First-principles data

Formula; Case; Functional; Co–NH3 Wiberg bond index; Co–OH Wiberg bond index; WBI for the Co–O_water bond
monocation [Co(NH3)2(OH)(H2O)3]⁺ in water solution; octahedral, S = 3/2; ωB97M-V/SMD//B3LYP-D4 with no outer waters; 0.20; 0.33; 0.12